Relaxed structures from a DFT study of Fe on Al's site at the threading mixed (a+c) dislocation in AlN (P63mc)

They can include metastable forms and reference structures, such as a clean host or a free molecule. Learned potentials proposed many of the starting structures, and made any amorphous part.

The defect in the dipole's cell (Al335FeN336, charge -1, net moment 4 μB), relaxed in r2SCAN:
672
Lattice="18.421 -18.8895 1.8583 18.7425 18.8895 -2.6399 0 0 9.9566" pbc="T T T"
N 16.718 11.741 -1.466
N 22.895 11.657 -1.543
Al 27.49 7.233 -1.404
N 19.835 11.699 -1.421
Al 25.939 9.853 -1.266
N 21.561 14.377 -1.274
N 15.351 14.494 -1.308
Al 13.505 9.95 -1.155
N 18.482 14.422 -1.229
Al 24.435 7.208 -1.079
Al 26.069 4.578 -1.045
Al 15.113 7.208 -0.999
Al 22.875 9.873 -0.998
Al 24.461 12.52 -1.016
N 20.388 17.099 -0.966
Al 18.259 7.217 -0.884
Al 21.367 7.203 -0.91
Al 16.656 9.924 -0.939
Al 19.786 9.898 -0.889
Al 15.151 12.658 -0.917
N 17.304 17.157 -0.949
Al 27.885 2.026 -0.778
Al 16.835 4.518 -0.798
Al 19.958 4.52 -0.77
Al 23.037 4.52 -0.844
Al 18.3 12.604 -0.786
Al 21.405 12.571 -0.818
Al 31.391 1.268 -0.683
Al 24.845 1.848 -0.682
Al 34.49 0.996 -0.634
Al 18.681 1.82 -0.58
Al 21.769 1.818 -0.607
Al 16.955 15.332 -0.576
Al 20.069 15.284 -0.566
Al 29.589 -0.5 -0.55
Al 26.673 -0.813 -0.41
N 31.875 4.681 -0.289
Al 18.894 18.008 -0.264
Al 9.439 0.452 -0.071
Al 33.415 3.71 -0.088
N 7.094 4.411 -0.014
N 30.522 -4.25 0.092
Al 28.727 -3.496 0.07
Al 6.549 0.775 0.057
Al 3.491 0.865 0.066
Al 13.181 -3.683 0.239
N 28.992 4.632 0.339
N 8.835 7.093 0.3
Al 5.429 3.535 0.39
N 10.405 9.901 0.445
Al 30.399 -6.111 0.529
N 10.377 4.267 0.482
N 27.444 7.246 0.476
N 8.72 -4.67 0.638
Al 8.62 3.434 0.603
N 25.9 9.879 0.619
Al 11.77 -6.376 0.715
Al 30.563 3.846 0.747
Al 7.196 6.206 0.7
N 11.968 7.113 0.652
N 7.174 -7.278 0.795
N 26.056 4.558 0.836
N 24.416 7.211 0.808
N 13.525 9.938 0.763
N 32.643 -1.568 0.926
Al 29.023 6.39 0.895
N 15.129 7.192 0.914
N 22.852 9.888 0.894
N 24.414 12.559 0.871
Al 10.258 -9.024 0.982
Al 10.275 -3.88 1.006
Al 32.19 -3.436 1.033
N 13.679 4.41 0.965
N 23.044 4.509 1.049
Al 10.365 6.126 1.042
N 18.27 7.211 1.02
N 21.366 7.202 0.986
Al 27.474 9.002 1.045
N 16.666 9.928 0.97
N 19.78 9.906 1.011
N 15.155 12.67 0.991
N 27.929 1.951 1.107
N 16.855 4.496 1.11
N 19.974 4.507 1.13
N 18.287 12.621 1.117
N 21.374 12.597 1.079
Al 8.746 -6.419 1.208
N 5.823 -4.578 1.171
N 31.4 1.415 1.214
N 24.865 1.825 1.217
Al 11.939 8.976 1.192
N 29.557 -0.543 1.328
N 34.492 1.039 1.272
N 12.5 1.61 1.33
N 15.606 1.763 1.315
N 18.701 1.801 1.323
N 21.788 1.803 1.294
Al 25.985 6.344 1.311
N 20.018 15.32 1.334
N 16.909 15.358 1.327
Al 27.628 3.741 1.392
Al 13.557 6.261 1.418
Al 24.409 8.984 1.374
Al 13.511 11.784 1.359
N 7.793 -1.972 1.502
N 20.522 -0.907 1.528
N 23.602 -0.9 1.506
N 26.662 -0.837 1.483
Al 12.16 3.441 1.541
Al 22.929 6.306 1.545
Al 15.075 9.027 1.462
Al 22.909 11.652 1.545
N 4.724 -1.838 1.609
N 11.318 -1.334 1.635
N 14.352 -0.996 1.637
N 17.438 -0.918 1.569
Al 34.252 -0.803 1.623
Al 24.616 3.631 1.637
Al 16.714 6.318 1.598
Al 19.838 6.314 1.635
Al 18.219 9.018 1.586
Al 21.331 8.991 1.557
Al 16.685 11.735 1.608
N 18.848 18.05 1.634
N 22.322 -14.39 1.713
N 19.208 -14.337 1.73
Al 7.383 -3.753 1.733
N 22.338 -3.619 1.725
Al 31.317 -0.522 1.748
Al 15.322 3.585 1.718
Al 19.825 11.69 1.657
Al 15.228 14.473 1.699
N 19.242 -3.614 1.753
N 25.462 -3.595 1.772
N 9.412 0.483 1.792
Al 18.451 3.615 1.775
Al 21.55 3.611 1.75
N 33.39 3.789 1.783
Al 18.436 14.396 1.836
Al 21.539 14.356 1.808
N 16.156 -14.265 1.89
N 20.933 -11.687 1.874
N 24.079 -11.739 1.93
N 22.549 -9.022 1.932
N 20.939 -6.318 1.873
N 24.063 -6.324 1.905
N 16.175 -3.634 1.867
N 6.557 0.814 1.947
Al 23.372 0.916 1.93
Al 26.467 0.99 1.863
Al 29.553 1.341 1.893
Al 18.835 -17.978 1.952
N 17.838 -11.643 1.977
N 19.431 -8.991 1.96
N 25.693 -9.033 2.049
N 17.844 -6.308 1.963
Al 4.392 -3.647 1.986
N 28.634 -3.482 1.969
Al 14.127 0.835 2.011
N 3.509 0.894 1.965
Al 17.198 0.899 1.991
Al 20.283 0.906 1.971
Al 33.027 2.007 2.03
N 16.345 -8.978 2.136
N 27.213 -6.274 2.071
N 13.155 -3.759 2.106
Al 17.267 17.118 2.12
Al 20.354 17.072 2.108
Al 20.73 -15.299 2.217
N 14.781 -6.341 2.19
Al 19.019 -1.802 2.207
Al 22.103 -1.801 2.175
Al 25.194 -1.768 2.175
Al 28.283 -1.646 2.161
Al 11.172 0.522 2.179
Al 17.664 -15.257 2.3
N 14.771 -11.606 2.255
Al 15.948 -1.824 2.284
Al 9.483 -1.484 2.334
Al 6.339 -1.021 2.282
Al 3.236 -0.927 2.341
N 5.45 3.568 2.297
Al 22.474 -12.618 2.425
N 30.407 -6.186 2.439
Al 20.815 -4.507 2.373
Al 23.931 -4.499 2.385
Al 12.899 -1.969 2.398
Al 19.375 -12.581 2.454
Al 20.985 -9.903 2.512
N 13.27 -8.974 2.455
Al 19.408 -7.199 2.525
Al 22.509 -7.212 2.49
Al 17.742 -4.505 2.454
Al 27.094 -4.421 2.509
N 8.632 3.433 2.492
N 30.424 3.728 2.519
Al 16.32 -12.535 2.648
Al 17.903 -9.879 2.622
Al 24.107 -9.931 2.552
Al 25.65 -7.197 2.588
N 11.719 -6.345 2.593
N 7.221 6.22 2.609
N 11.729 -11.599 2.676
Al 27.248 -9.949 2.743
Al 16.348 -7.202 2.697
Al 14.721 -4.552 2.657
Al 8.188 1.592 2.651
Al 5.106 1.74 2.659
Al 2.021 1.798 2.664
Al 28.802 -7.13 2.842
N 10.148 -3.665 2.776
Al 31.965 4.616 2.823
N 28.96 6.364 2.776
Al 14.843 -9.856 2.886
N 10.208 -8.998 2.863
N 27.426 8.981 2.929
Al 13.298 -12.486 3.049
Al 13.3 -7.211 3.016
Al 30.386 -4.323 2.985
N 32.149 -3.437 2.958
Al 7.097 4.373 3.048
N 10.42 6.122 2.965
N 8.691 -6.365 3.087
Al 11.707 -4.557 3.109
N 11.974 8.959 3.11
N 25.93 6.315 3.197
Al 11.791 -9.858 3.273
N 27.526 3.676 3.257
N 13.586 6.243 3.329
N 24.372 8.968 3.263
N 13.544 11.798 3.271
N 12.144 3.448 3.435
N 22.888 6.283 3.439
Al 8.806 7.086 3.362
N 15.095 9.023 3.372
N 22.894 11.658 3.435
Al 10.265 -7.252 3.456
N 34.208 -0.774 3.514
N 24.55 3.595 3.529
Al 29.097 4.617 3.457
N 16.711 6.303 3.504
N 19.815 6.297 3.536
N 18.219 9.017 3.49
N 21.313 8.985 3.453
Al 10.372 9.907 3.514
N 16.703 11.756 3.517
N 7.284 -3.668 3.599
N 31.291 -0.529 3.619
N 15.301 3.562 3.625
N 21.501 3.582 3.649
Al 10.424 4.3 3.569
Al 27.49 7.233 3.574
N 19.831 11.701 3.557
N 15.304 14.537 3.642
N 18.417 3.589 3.679
Al 11.95 7.133 3.713
Al 25.939 9.853 3.712
N 18.475 14.424 3.741
N 21.559 14.378 3.703
Al 8.837 -4.629 3.755
N 23.319 0.88 3.831
N 26.415 0.955 3.765
N 29.516 1.31 3.779
Al 13.496 9.96 3.827
N 18.849 -17.948 3.854
Al 7.22 -7.262 3.893
N 4.325 -3.602 3.878
N 14.1 0.799 3.907
N 17.161 0.865 3.89
N 20.236 0.873 3.872
N 33.016 2.05 3.908
Al 26.068 4.579 3.932
Al 24.435 7.209 3.899
Al 32.6 -1.699 3.976
Al 13.656 4.457 4.026
Al 15.111 7.212 3.979
Al 16.649 9.933 4.039
Al 22.874 9.873 3.98
Al 24.461 12.52 3.962
N 20.385 17.1 4.01
N 17.301 17.165 4.026
N 20.746 -15.272 4.12
N 18.974 -1.835 4.106
N 22.057 -1.833 4.077
N 25.148 -1.802 4.077
N 28.231 -1.68 4.055
N 11.154 0.552 4.054
Al 23.036 4.521 4.134
Al 18.257 7.22 4.094
Al 21.366 7.204 4.068
Al 19.784 9.899 4.089
Al 15.126 12.681 4.053
N 17.668 -15.226 4.195
N 15.905 -1.863 4.181
N 9.426 -1.381 4.237
N 6.282 -0.968 4.185
N 3.183 -0.881 4.241
Al 27.883 2.025 4.196
Al 16.834 4.519 4.18
Al 19.957 4.521 4.208
Al 18.297 12.607 4.193
Al 21.404 12.571 4.16
N 22.485 -12.598 4.328
Al 5.833 -4.6 4.268
N 17.696 -4.534 4.348
N 20.776 -4.53 4.273
N 23.893 -4.524 4.291
N 12.879 -2.024 4.277
Al 34.47 0.974 4.332
Al 31.385 1.247 4.287
Al 24.84 1.851 4.296
N 19.373 -12.562 4.351
N 20.977 -9.897 4.412
N 19.379 -7.209 4.421
N 22.492 -7.222 4.393
N 27.038 -4.462 4.412
Al 29.564 -0.507 4.437
Al 12.502 1.678 4.4
Al 15.59 1.795 4.389
Al 18.68 1.821 4.398
Al 21.766 1.82 4.372
Al 16.972 15.342 4.402
Al 20.071 15.285 4.41
N 16.305 -12.51 4.533
N 17.881 -9.871 4.515
N 24.112 -9.93 4.46
N 25.643 -7.218 4.499
N 14.658 -4.587 4.541
N 8.138 1.654 4.542
Al 17.36 -17.039 4.58
N 16.304 -7.215 4.585
Al 7.739 -2.046 4.6
Al 17.423 -0.894 4.646
Al 20.503 -0.889 4.606
Al 23.582 -0.88 4.586
Al 26.646 -0.803 4.567
N 1.977 1.841 4.563
N 5.065 1.786 4.558
N 27.267 -9.969 4.66
Al 4.69 -1.87 4.686
Al 11.288 -1.213 4.729
Al 14.339 -0.952 4.713
N 31.879 4.677 4.689
Al 18.898 18.012 4.715
Al 19.243 -14.374 4.813
Al 22.342 -14.419 4.787
N 14.805 -9.858 4.772
N 28.802 -7.173 4.755
N 30.185 -4.379 4.818
Al 19.23 -3.596 4.832
Al 22.317 -3.601 4.801
N 13.257 -12.492 4.926
N 13.242 -7.237 4.9
Al 25.428 -3.571 4.85
Al 9.438 0.452 4.907
Al 33.414 3.7 4.888
Al 16.213 -14.31 4.983
Al 20.948 -11.7 4.952
Al 24.075 -11.75 4.999
Al 19.444 -8.99 5.042
Al 22.545 -9.018 5.007
Al 17.851 -6.295 5.047
Al 20.933 -6.305 4.951
Al 24.046 -6.307 4.977
N 11.623 -4.636 4.977
Al 16.174 -3.608 4.952
Al 28.572 -3.475 5.005
Al 6.547 0.775 5.035
Al 3.487 0.864 5.044
N 7.094 4.411 4.964
Al 17.873 -11.659 5.063
Al 25.675 -9.029 5.116
Al 27.183 -6.247 5.136
N 11.744 -9.877 5.154
Al 16.374 -8.977 5.225
Al 13.18 -3.683 5.217
Al 14.829 -11.628 5.348
N 10.207 -7.281 5.336
Al 14.802 -6.322 5.284
N 28.997 4.63 5.318
N 8.835 7.094 5.28
Al 5.428 3.535 5.368
N 10.401 9.904 5.431
Al 13.314 -8.987 5.55
Al 30.322 -6.125 5.487
N 10.377 4.267 5.461
N 27.445 7.245 5.454
N 8.72 -4.67 5.616
Al 8.62 3.434 5.582
N 11.968 7.115 5.631
N 25.901 9.878 5.597
Al 11.77 -6.377 5.693
Al 30.568 3.836 5.722
Al 7.196 6.207 5.679
N 13.53 9.946 5.743
Al 11.79 -11.627 5.775
N 7.173 -7.278 5.774
N 26.055 4.56 5.813
N 24.416 7.211 5.786
N 24.415 12.558 5.849
N 32.635 -1.552 5.895
N 13.679 4.411 5.943
Al 29.026 6.389 5.873
N 15.129 7.194 5.892
N 16.666 9.931 5.946
N 22.853 9.888 5.872
Al 10.258 -9.024 5.96
Al 10.274 -3.881 5.984
N 23.044 4.509 6.027
Al 10.366 6.128 6.021
N 18.27 7.211 5.998
N 21.366 7.202 5.964
Al 27.475 9.001 6.024
N 19.781 9.906 5.989
N 15.166 12.702 5.964
N 5.822 -4.578 6.149
N 27.927 1.956 6.081
N 16.855 4.496 6.088
N 19.974 4.507 6.108
N 18.294 12.624 6.096
N 21.377 12.596 6.057
Al 8.745 -6.419 6.186
N 34.487 1.05 6.239
N 31.398 1.43 6.183
N 24.861 1.829 6.195
Al 11.942 8.982 6.169
Al 32.371 -3.342 6.314
N 29.551 -0.522 6.312
N 12.5 1.611 6.309
N 15.606 1.763 6.293
N 18.7 1.802 6.301
N 21.786 1.803 6.272
Al 25.985 6.345 6.289
Al 13.516 11.806 6.33
N 20.039 15.322 6.31
N 16.971 15.37 6.305
Al 27.628 3.744 6.367
Al 13.558 6.263 6.396
Al 15.076 9.03 6.439
Al 24.41 8.984 6.352
N 17.318 -16.998 6.476
N 7.793 -1.972 6.48
N 17.438 -0.918 6.547
N 20.521 -0.907 6.507
N 23.598 -0.898 6.485
N 26.647 -0.82 6.46
Al 12.16 3.442 6.519
Al 22.929 6.306 6.523
Al 21.332 8.991 6.535
Al 22.911 11.651 6.523
N 4.723 -1.838 6.587
N 11.318 -1.334 6.613
N 14.351 -0.996 6.616
Al 34.264 -0.781 6.602
Al 24.616 3.634 6.616
Al 16.714 6.318 6.576
Al 19.838 6.314 6.613
Al 18.219 9.018 6.564
Al 16.689 11.737 6.58
Al 19.828 11.688 6.636
N 18.869 18.056 6.612
N 22.321 -14.391 6.692
N 19.205 -14.34 6.709
Al 7.383 -3.753 6.71
N 19.241 -3.614 6.732
N 22.333 -3.619 6.705
Al 31.311 -0.498 6.726
Al 15.322 3.585 6.696
Al 21.549 3.612 6.729
N 16.174 -3.634 6.845
N 25.446 -3.592 6.758
N 9.412 0.483 6.771
Al 26.464 0.999 6.843
Al 18.451 3.615 6.753
N 33.39 3.792 6.761
Al 18.469 14.395 6.823
Al 21.551 14.355 6.787
Al 15.333 14.481 6.754
Al 18.826 -17.983 6.929
N 16.153 -14.27 6.867
N 20.932 -11.688 6.852
N 24.079 -11.739 6.908
N 19.431 -8.992 6.939
N 22.548 -9.022 6.911
N 17.844 -6.308 6.942
N 20.938 -6.318 6.852
N 24.06 -6.324 6.883
N 28.548 -3.424 6.873
N 6.557 0.815 6.925
N 3.508 0.895 6.943
Al 20.282 0.906 6.95
Al 23.371 0.917 6.908
Al 29.553 1.362 6.876
N 17.837 -11.645 6.955
N 25.693 -9.031 7.028
N 27.21 -6.261 7.049
Al 4.392 -3.647 6.963
Al 14.127 0.835 6.99
Al 17.197 0.899 6.969
Al 33.027 2.013 7.013
N 16.345 -8.979 7.114
N 13.155 -3.759 7.084
Al 28.27 -1.622 7.133
Al 17.295 17.128 7.103
Al 20.367 17.072 7.088
Al 20.728 -15.3 7.195
N 14.772 -11.607 7.233
N 14.781 -6.342 7.168
Al 19.018 -1.802 7.186
Al 22.102 -1.801 7.155
Al 25.192 -1.764 7.155
Al 11.172 0.523 7.157
Al 17.66 -15.263 7.276
Al 15.948 -1.824 7.263
Al 9.483 -1.484 7.313
Al 6.339 -1.021 7.26
Al 3.236 -0.927 7.318
N 5.45 3.569 7.275
Al 19.374 -12.583 7.432
Al 22.474 -12.619 7.404
N 13.271 -8.974 7.434
N 30.4 -6.199 7.406
Al 17.742 -4.506 7.433
Al 20.813 -4.507 7.352
Al 23.928 -4.499 7.367
Al 12.899 -1.969 7.377
Al 20.985 -9.903 7.49
Al 24.108 -9.929 7.53
Al 19.408 -7.2 7.503
Al 22.509 -7.212 7.468
Al 27.103 -4.405 7.494
N 8.632 3.434 7.471
N 30.424 3.725 7.497
Al 16.32 -12.539 7.625
Al 17.903 -9.88 7.601
Al 25.652 -7.192 7.563
N 11.719 -6.346 7.572
Al 14.721 -4.552 7.636
Al 8.188 1.593 7.629
Al 5.106 1.74 7.637
Al 2.021 1.8 7.642
N 7.223 6.223 7.588
N 11.73 -11.6 7.654
Al 27.248 -9.947 7.724
Al 16.348 -7.203 7.675
N 10.209 -8.999 7.841
Al 28.804 -7.118 7.822
Fe 30.358 -4.217 7.839
N 10.149 -3.665 7.754
Al 31.963 4.617 7.8
N 28.961 6.363 7.754
Al 14.844 -9.857 7.864
N 10.421 6.124 7.943
N 27.426 8.98 7.908
Al 13.299 -12.49 8.026
Al 13.3 -7.211 7.995
Al 7.097 4.375 8.027
N 8.692 -6.366 8.065
Al 11.707 -4.558 8.087
N 32.369 -3.285 8.14
N 11.979 8.96 8.086
N 27.526 3.675 8.233
N 25.93 6.314 8.175
N 24.372 8.968 8.241
N 13.573 11.783 8.248
Al 11.792 -9.859 8.251
N 13.587 6.242 8.307
Al 8.809 7.091 8.34
Al 10.266 -7.252 8.434
N 12.144 3.448 8.413
Al 29.097 4.616 8.435
N 22.889 6.282 8.418
N 15.102 9.017 8.35
N 21.315 8.984 8.431
N 34.264 -0.724 8.492
N 24.552 3.593 8.508
Al 10.423 4.301 8.546
N 16.713 6.3 8.482
N 19.816 6.295 8.514
N 18.223 9.012 8.467
Al 10.388 9.921 8.489
N 7.287 -3.669 8.576
N 31.321 -0.493 8.592
N 15.301 3.561 8.603
N 21.503 3.581 8.628
Al 8.839 -4.629 8.733
N 26.423 0.951 8.747
N 18.418 3.588 8.657
Al 11.951 7.133 8.691
N 18.847 -17.946 8.831
N 23.323 0.879 8.81
N 29.522 1.322 8.764
Al 7.222 -7.262 8.871
N 4.333 -3.602 8.855
N 14.101 0.799 8.885
N 17.162 0.864 8.869
N 20.239 0.873 8.851
N 33.026 2.063 8.894
N 28.269 -1.688 9.037
Al 32.674 -1.603 8.993
N 11.155 0.552 9.032
Al 13.656 4.456 9.004
N 20.746 -15.271 9.097
N 18.977 -1.836 9.085
N 22.065 -1.834 9.056
N 25.167 -1.802 9.058
N 17.668 -15.223 9.171
Al 5.837 -4.601 9.246
N 15.906 -1.863 9.159
N 9.428 -1.382 9.215
N 6.286 -0.967 9.163
N 3.191 -0.88 9.219
N 19.374 -12.561 9.329
N 22.486 -12.596 9.306
N 17.699 -4.534 9.327
N 20.786 -4.529 9.252
N 23.921 -4.521 9.274
N 12.88 -2.024 9.256
N 20.979 -9.895 9.39
N 24.116 -9.926 9.438
N 19.382 -7.208 9.4
N 22.499 -7.219 9.372
N 27.134 -4.448 9.416
Al 12.502 1.678 9.378
Al 15.591 1.794 9.367
N 16.305 -12.509 9.511
N 17.882 -9.87 9.493
N 25.66 -7.209 9.478
N 14.659 -4.587 9.52
N 8.139 1.654 9.52
N 1.983 1.844 9.541
N 5.067 1.787 9.536
Al 17.36 -17.035 9.556
N 27.275 -9.958 9.641
N 16.305 -7.214 9.564
Al 7.741 -2.046 9.578
Al 17.425 -0.894 9.625
Al 20.508 -0.891 9.584
Al 23.594 -0.882 9.563
N 28.845 -7.133 9.743
Al 4.695 -1.871 9.665
Al 11.289 -1.213 9.708
Al 14.34 -0.952 9.691
Al 19.243 -14.373 9.791
Al 22.342 -14.418 9.765
N 14.805 -9.858 9.75
Al 19.235 -3.596 9.81
Al 22.331 -3.601 9.779
Al 25.472 -3.569 9.826
N 13.257 -12.492 9.904
Al 20.948 -11.699 9.93
N 13.243 -7.236 9.879
Al 20.937 -6.304 9.93
Al 16.176 -3.608 9.93
Al 16.213 -14.308 9.961
Al 17.873 -11.658 10.041
Al 24.076 -11.747 9.977
Al 19.445 -8.989 10.02
Al 22.548 -9.016 9.985
Al 17.853 -6.295 10.025
Al 24.055 -6.306 9.956
N 11.623 -4.636 9.956
N 11.744 -9.877 10.133
Al 25.68 -9.024 10.095
Al 27.205 -6.245 10.12
Al 16.374 -8.977 10.203
Al 14.828 -11.627 10.326
N 10.208 -7.281 10.314
Al 14.803 -6.322 10.262
Al 13.315 -8.987 10.528
Al 11.789 -11.627 10.753
N 17.33 -16.985 11.455
